| Crystal | Symmetry | Case | Method | Result |
|---|---|---|---|---|
| La3Al11 | Immm | (011) surface plane, outermost layer half a layer of Al, subsurface Al and La | r2SCAN | outer atoms move out from slab middle (Al) -0.41 Å |
| BaMnS2 | Cmcm | (130) surface plane, outermost layer Mn, subsurface BaS | r²SCAN+rVV10 | outer atoms move out from slab middle (Mn) -0.52 Å |
| BaY2S3 | P-3m1 | (10-10) surface plane, outermost layer half a layer of BaS, subsurface YS | r2SCAN | outer atoms move out from slab middle (S) -0.15 Å; outer atoms move out from slab middle (Ba) 0.15 Å |
| C18H6Ca3O12 | R-3 | (01-15) surface plane, outermost layer O (out of CO3), subsurface CO2 (out of CO3), H and HC3O | r²SCAN+rVV10 | outer atoms move out from slab middle (O) -0.43 Å |
| Mg2AuAl | P63/mmc | (10-10) surface plane, outermost layer half a layer of Al, subsurface Mg2Au | r2SCAN | outer atoms move out from slab middle (Al) -0.17 Å |
| BaZrF6 | Cmme | (110) surface, ending in 2 F over F | r2SCAN | outer atoms move out from slab middle (F) 0.00 Å |
| MgNi4O5(O2)2 | P2/c | (010) surface, ending in 2 O over 2 O and Mg | r2SCAN | outer atoms move out from slab middle (O) 0.05 Å |
| wurtzite-derived Zn2PN3 | - | (110) surface plane, outermost layer half a layer of Zn, subsurface N | r2SCAN | outer atoms move out from slab middle (Zn) -0.29 Å |
| K3BP2 | C2/c | (110) surface plane, outermost layer KP, subsurface K | r²SCAN+rVV10 | outer atoms move out from slab middle (K) 0.08 Å; outer atoms move out from slab middle (P) -0.24 Å |
| B2 TiRh | Pm-3m | (100) surface plane, outermost layer half a layer of Ti, subsurface Rh | r2SCAN | outer atoms move out from slab middle (Ti) -0.28 Å |
| MgMnGe | P4/nmm | (001) surface, ending in Mg over Ge | r2SCAN | outer atoms move out from slab middle (Mg) -0.12 Å |
| cesium hexachlorocerate(IV) | P-3m1 | (0001) surface plane, outermost layer Cs, subsurface 3 Cl | r²SCAN+rVV10 | outer atoms move out from slab middle (Cs) -0.15 Å |
| epsilon-titanium monoxide | - | (10-10) surface plane, outermost layer half a layer of TiO, subsurface Ti | r2SCAN | outer atoms move out from slab middle (O) -0.10 Å; outer atoms move out from slab middle (Ti) -0.14 Å |
| Mg4NiO5 | C2/m | (201) surface plane, outermost layer half a layer of Ni, subsurface O | r²SCAN+U | outer atoms move out from slab middle (Ni) -0.08 Å |
| C2H4LiO5P | P21/c | (001) surface plane, outermost layer H, subsurface LiO | r²SCAN+rVV10 | outer atoms move out from slab middle (H) -0.03 Å |
| SrAg2BiF8 | P-1 | (012) surface plane, outermost layer F, subsurface F, F and F | r2SCAN | outer atoms move out from slab middle (F) -0.05 Å |
| Na2PtC2 | P-3m1 | (10-10) surface, ending in Na over PtC2 | r2SCAN | outer atoms move out from slab middle (Na) -0.21 Å |
| FeRuO4 | P21/c | (001) surface plane, outermost layer 2 O, subsurface FeRu | r2SCAN | outer atoms move out from slab middle (O) -0.07 Å |
| K2NaMoF6 | Fm-3m | (100) surface plane, outermost layer half a layer of K2F2, subsurface NaMoF4 | r²SCAN+U | outer atoms move out from slab middle (F) 0.05 Å; outer atoms move out from slab middle (K) -0.34 Å |
| BaPdF5 | C2/c | (10-2) surface plane, outermost layer 2 F, subsurface BaPdF | r2SCAN | outer atoms move out from slab middle (F) 0.08 Å |
| Sc6GeS4 | Cmcm | (130) surface plane, outermost layer half a layer of ScGe, subsurface Sc | r2SCAN | outer atoms move out from slab middle (Ge) 0.01 Å; outer atoms move out from slab middle (Sc) -0.31 Å |
| TiCuSi | Pnma | (210) surface plane, outermost layer Si, subsurface Ti | r2SCAN | outer atoms move out from slab middle (Si) 0.01 Å |
| CeGa2 | P6/mmm | (10-10) surface plane, outermost layer half a layer of Ce, subsurface Ga | r2SCAN | outer atoms move out from slab middle (Ce) -0.09 Å |
| Cu2Sc2O5 | Pna21 | (100) surface, ending in O over Cu, Sc and O | r2SCAN | outer atoms move out from slab middle (O) -0.09 Å |
| trigonal dititanium carbide | R-3m | (0001) surface plane, outermost layer Ti, subsurface C | r2SCAN | outer atoms move out from slab middle (Ti) -0.03 Å |
| BaCa2Te3 | P-3m1 | (10-10) surface plane, outermost layer half a layer of BaTe, subsurface CaTe | r²SCAN+rVV10 | outer atoms move out from slab middle (Te) -0.09 Å; outer atoms move out from slab middle (Ba) 0.00 Å |
| Ag3SeF2 | Immm | (010) surface plane, outermost layer Ag3SeF2, subsurface Ag3SeF2 | r2SCAN | outer atoms move out from slab middle (Se) -0.02 Å; outer atoms move out from slab middle (F) 0.21 Å |
| EuAuAs | P63/mmc | (10-12) surface plane, outermost layer AuAs, subsurface 2 Eu | r2SCAN | outer atoms move out from slab middle (As) -0.11 Å; outer atoms move out from slab middle (Au) -0.32 Å |
| LaRh2SnGe | P4/nmm | (101) surface plane, outermost layer La, subsurface RhSn | r2SCAN | outer atoms move out from slab middle (La) -0.45 Å |
| Bi3GaS6 | Cmc21 | (110) surface, ending in S over Bi, S and S | r²SCAN+rVV10 | outer atoms move out from slab middle (S) 0.11 Å |
| Ta3O7F | Cmmm | (100) surface plane, outermost layer 2 O, subsurface Ta3O3F | r2SCAN | outer atoms move out from slab middle (O) -0.09 Å |
| CaMnGe | P4/nmm | (001) surface plane, outermost layer Ca, subsurface Ge | r2SCAN | outer atoms move out from slab middle (Ca) -0.04 Å |